First-principles data

* Zr₆C₃N₂ [C2/m, no. 12]: DFT (PBEsol) cell volume per atom 13.5 Å3/atom
* NaBa₄Ta₃O₁₂ [Im-3m, no. 229], [110]–[001] shear strain: +4.5%: hybrid DFT (HSE06) average nearest-neighbor distance 2.158 Å, shortest O–neighbor distance in the first coordination shell 1.887 Å, longest O bond length in the first coordination shell 2.070 Å
* ZrTeF₂ [Pmmn, no. 59], same cell size and shape as ThTeF₂: DFT (r2SCAN) strong-absorption onset (α = 10 μm⁻¹) 1.383 eV, optical reflectance for 589 nm light 43.96 %, n(589 nm) 3.501, extinction coefficient k at 589 nm 2.175, n(193 nm) 1.710, extinction coefficient k at 193 nm 0.895
* RbBrCl₂ [R-3m, no. 166], -1% biaxial strain parallel to (0001): GW (G₀W₀@PBE) theoretical bandgap energy 5.00 eV